Computed values

r2SCAN gives Ta5TiC3 in C2/m, #12 a real part ε_1 of the complex permittivity for 633 nm light of 5.6 and an imaginary permittivity ε″ at 633 nm of 19.

r2SCAN+rVV10 gives RhTa2Se6 in C2/m, #12 a real part ε_1 of the complex permittivity for 633 nm light of 10 and an imaginary permittivity ε″ at 633 nm of 8.9.

r2SCAN predicts that Y3Pd4Sn4 in Immm has a real part ε_1 of the complex permittivity for 633 nm light of -1.5 and an imaginary permittivity ε″ at 633 nm of 15.

r2SCAN predicts that AlZnV4 in P4/mmm, #123 has a real part ε_1 of the complex permittivity for 633 nm light of 5.8 and an imaginary permittivity ε″ at 633 nm of 28.

r2SCAN predicts that AgHf2Sc in Pmma, #51 has a real part ε_1 of the complex permittivity for 633 nm light of 0.93 and an imaginary permittivity ε″ at 633 nm of 21.

r2SCAN predicts that AlMo6V2 in C2/m, #12 has a real part ε_1 of the complex permittivity for 633 nm light of -1.4 and an imaginary permittivity ε″ at 633 nm of 35.

r2SCAN predicts that VNb2Ti2B6 in Cmmm, #65 has a real part ε_1 of the complex permittivity for 633 nm light of 0.97 and an imaginary permittivity ε″ at 633 nm of 24.

r2SCAN gives GaIrRuY2 in Imm2, #44 a real part ε_1 of the complex permittivity for 633 nm light of 1.9 and an imaginary permittivity ε″ at 633 nm of 15.

r2SCAN predicts that Ca2Zn3In5 in Ibam has a real part ε_1 of the complex permittivity for 633 nm light of -4.3 and an imaginary permittivity ε″ at 633 nm of 30.

r2SCAN gives Ga2Ag3Mg2 in C2/m, #12 a real part ε_1 of the complex permittivity for 633 nm light of -4.4 and an imaginary permittivity ε″ at 633 nm of 23.

r2SCAN predicts that InAu2La in P63/mmc, #194 has a real part ε_1 of the complex permittivity for 633 nm light of -4.3 and an imaginary permittivity ε″ at 633 nm of 12.

r2SCAN predicts that GaPd4Y2Ge3 in P-4m2, #115 has a real part ε_1 of the complex permittivity for 633 nm light of -6.6 and an imaginary permittivity ε″ at 633 nm of 14.

r2SCAN predicts that YAuIn2 in P4/mmm has a real part ε_1 of the complex permittivity for 633 nm light of -13 and an imaginary permittivity ε″ at 633 nm of 25.

r2SCAN predicts that Mg2Y in Fd-3m, #227 has a real part ε_1 of the complex permittivity for 633 nm light of -2.0 and an imaginary permittivity ε″ at 633 nm of 8.6.

r2SCAN gives HgNi4Np in F-43m, #216 a real part ε_1 of the complex permittivity for 633 nm light of 0.21 and an imaginary permittivity ε″ at 633 nm of 25.

r2SCAN gives Pb8Te in I4/mmm, #139 a real part ε_1 of the complex permittivity for 633 nm light of -14 and an imaginary permittivity ε″ at 633 nm of 24.

r2SCAN gives Sc2Ni6Si in P-3m1 a real part ε_1 of the complex permittivity for 633 nm light of -6.2 and an imaginary permittivity ε″ at 633 nm of 24.

r2SCAN predicts that SnIn2Mg5 in I4/mmm, #139 has a real part ε_1 of the complex permittivity for 633 nm light of -25 and an imaginary permittivity ε″ at 633 nm of 26.

r2SCAN predicts that PtPd2NaSi2 in Imm2, #44 has a real part ε_1 of the complex permittivity for 633 nm light of -4.3 and an imaginary permittivity ε″ at 633 nm of 16.

r2SCAN predicts that Au5Pd6Ca in Immm, #71 has a real part ε_1 of the complex permittivity for 633 nm light of -4.5 and an imaginary permittivity ε″ at 633 nm of 18.

r2SCAN predicts that Au7Ba2Ge in P-4m2, #115 has a real part ε_1 of the complex permittivity for 633 nm light of -4.5 and an imaginary permittivity ε″ at 633 nm of 22.

r2SCAN predicts that Pd2LaP in Cmcm, #63 has a real part ε_1 of the complex permittivity for 633 nm light of 2.5 and an imaginary permittivity ε″ at 633 nm of 10.

r2SCAN gives Ir2Si in Pnma, #62 a real part ε_1 of the complex permittivity for 633 nm light of 6.8 and an imaginary permittivity ε″ at 633 nm of 25.

r2SCAN gives ZnCuPtMg in F-43m, #216 a real part ε_1 of the complex permittivity for 633 nm light of -14 and an imaginary permittivity ε″ at 633 nm of 4.0.